Simulation summary

r2SCAN with semicore states run on am-InGaZnO4, In atom (bonded to 6 O at 2.07 to 2.28 Å), quenched, defect-free, sample ID 2 (remark: such values missed their lab check, which had only other elements; a learned potential made the glass) finished: quadrupole coupling C_Q of ¹¹⁵In = -171 MHz